First-principles data

(2×2)-O_hcp/Ru(0001) at θ_O = 0.25, Si atom (in ClHSi; bonded to H and Cl, and to O and 2 Ru of the surface) of reacted SiH3Cl (split into ClHSi (on O and Ru) and 2 × H (on Ru)), coverage 0.99 per nm² by r2SCAN+rVV10 (remark: other products may be lower) -> Si-H bond distance 1.48 angstrom, Si-Cl bond distance 2.18 angstrom, distance from adsorbate Si to the bonded surface O atom 1.62 angstrom, shortest adsorbate–surface Si–Ru distance 2.38 angstrom, max. Si-Ru bond length (adsorbate-substrate) 2.96 angstrom, height above the topmost non-hydrogen atom of the adsorbate-free surface 1.0 angstrom
Ba(OH)2(g) dissociating to Ba(OH)(g) and OH(g) by CCSD(T)//ωB97X-D3(BJ) (remark: not checked against measurements) -> dissociation energy at 0 K 4.51 eV